First-principles data

With r2SCAN ΔSCF on r2SCAN+rVV10 geometries, we obtain for a Cl atom (bonded to Hf of the surface; accepting an H bond from O; Cl-surface Hf 2.56 Å) of reacted Si2Cl6 (split into Cl4Si2 (on O) and 2 × Cl (on Hf)) on hydroxylated (-111) facet of m-HfO₂ bearing 2.3 terminal and 2.3 bridging OH groups plus 2.3 adsorbed H₂O per nm² (areal coverage of 0.76 per square nanometer) (remark: its lab check passed, but had no case like this; other products may be lower) a core-level Cl 2p3/2 binding energy (from the vacuum level of the adsorbate-free surface, calibrated to one measured line) of 202.64 eV.
Calculations on reacted HBr (split into Br (with no bond to the surface) and H (on N)) on AlN(10-10) with 1 ML of NH₂ on Al and 1 ML of H on N (1 ML = one per top-layer atom of that element) (areal coverage of 1.08 per square nanometer) with r2SCAN on r2SCAN+rVV10 geometries (remark: other products may be lower) yield a shift of the vacuum level by the adsorbate (relative to the adsorbate-free surface) of 1.16 eV.
With RPBE, we obtain for a near-interface O vacancy at SiO₂ on fully relaxed Si₀.₂₅Ge₀.₇₅(001) (0.1 Å into the Si0.25Ge0.75 from interface 1, total charge 0, reaction: Si-Si + HF → Si-F + H-Si) (remark: one path at one site in one model; an end point may not be fully relaxed; the path dips below its start; not checked against measurements) an energy of the initial state relative to the neutral site alone and HF in the gas of 0.32 eV.
Calculations on Ce at the B position in Al₇BN₈ in Cm (atomically ordered alloy) with DD-RSH-CAM (remark: the carriers may be the host's own; a charge may not be stable; not checked against measurements) yield a lowest stable charge of -2 e.
With HSE06, we obtain for Ca at the Ga position complexed with Sn at the Ga position in GaN (charge +1, spin 1/2, about C1 symmetry, nucleus: Ca with 5 N at 2.19 to 2.96 Å, part of the defect, 2.24 Å from the atom with the most spin) (remark: the isotropic part lacks core polarization) a principal ⁴³Ca hyperfine value (smallest in size) of -7.66 MHz, a principal ⁴³Ca hyperfine value (middle in size) of -7.80 MHz and a principal ⁴³Ca hyperfine value (largest in size) of -29.6 MHz.
With r2SCAN on r2SCAN+rVV10 geometries, we obtain for a Cl atom (bonded to W; Cl-W 2.30 Å) of intact adsorbed WCl5 on CoSi₂(111) (bare, Si-Co-Si termination) (areal coverage of 0.91 per square nanometer) (remark: may be in another magnetic state; at best metastable, as a reacted form is lower) a Bader charge of Cl (ground state) of -0.49 e, a Bader charge of Cl (with the core hole, counting its charge) of 0.01 e and an adsorbate's gain of Bader electrons with the core hole (which overstates the charge transfer) of 0.72.
Calculations on Si at the La position complexed with the H interstitial in hexagonal La₂O₃ in P-3m1 (charge +2, atom: O with 5 La at 2.40 to 2.79 Å, 3.7 Å from the defect) with r²SCAN yield a Bader charge of O (ground state) of -1.40 e and a change in the Bader charge of O (from the perfect crystal) of 0.04 e.
Calculations on the Mg interstitial in ordered In₀.₅Al₀.₅P in P-4m2 with HSE06 (remark: the guest may have taken a host atom's site) yield a distance from the Mg atom to its nearest neighbour, P (charge 0) of 2.37 Å.